Calculated properties

formula  symmetry  system  method  remark  isotropic ¹¹B hyperfine coupling constant [MHz]  b(¹¹B) (A∥ = a + 2b) [MHz]
h-BN  P63/mmc  Mg on B's site, at the measured lattice, charge 0, spin 1/2, about C1 symmetry, nucleus: B with 3 N at 1.43 to 1.45 Å, 1.43 Å from the atom with the most spin  r2SCAN on HSE06 geometries  in a test radical the isotropic part was over 25% off the all-electron value  -14.2  4.61